* Ga₃AlAs₄ [P3m1], tin replacing aluminum, 1 in 4: RPBE (remark: doubtful: it includes the strain energy of another functional's geometry) substitution energy 1.50 eV
* chalcopyrite CuGaSe₂ [I4̄2d], mercury replacing copper, 1 in 8: WC (remark: doubtful: it includes the strain energy of another functional's geometry) substitution energy 1.22 eV
* WVS₃Se [P3m1], bismuth replacing selenium, 1 in 4: PBE+D3(BJ) substitution energy 2.07 eV
* Si₂GeSn [P4̄m2], arsenic replacing germanium, 1 in 8: PET-OMAD-S (machine-learned potential) substitution energy 0.40 eV
* Cu4SbAs [P4mm], P substituting for As, under +2.25% of biaxial strain in the (001) plane, 1 in 4: PBE substitution energy 0.16 eV
* Ga₄N₃P [P3m1], cadmium replacing gallium (site 2 of 4), 1 in 16: PET-OMat-S (machine-learned potential) substitution energy 1.30 eV
* Ga5BP6 [P3m1], Si substituting for P (site 3 of 6), 1 in 18: SevenNet-l3i5 (machine-learned potential) substitution energy 1.38 eV
* Hf₃NbC₄ [R3̄m], sulfur replacing carbon (next to 6 Hf), 1 in 16: r²SCAN substitution energy -0.28 eV
* ZrOsP [P31m], arsenic replacing phosphorus (next to 6 Os and 3 Zr), 1 in 9: r²SCAN substitution energy 0.95 eV
* CaCuP [P63/mmc], Ge substituting for P, 1 in 8: PET-OMAD-S (machine-learned potential) substitution energy 1.50 eV
* Hf₂ZrSe₅Te [P3m1], iodine replacing tellurium, 1 in 4: PBE+D3(BJ) substitution energy -0.51 eV
* MgZn₂O₃ [Cmc2₁], aluminum replacing zinc (site 2 of 2), 1 in 8: r2SCAN+rVV10 (remark: doubtful: it includes the strain energy of another functional's geometry) substitution energy -2.30 eV
* Ni₂AuSn [P4/mmm], indium replacing tin, 1 in 8: SevenNet-l3i5 (machine-learned potential) substitution energy -0.08 eV
* Ag₂O [P4₂/nnm], platinum replacing silver, under -0.8% of biaxial strain in the (001) plane, 1 in 16: PBE (remark: doubtful: it relaxed to a cell whose proportions differ from the given one's by over 8%) substitution energy 0.85 eV
* HgZnSSe [Pmm2], phosphorus replacing selenium, 1 in 8: PET-OMat-S+D3(BJ) (machine-learned potential) substitution energy 1.24 eV
* zinc-blende HfN, oxygen replacing nitrogen, 1 in 16: MACE-MPA-0 (machine-learned potential) substitution energy -2.35 eV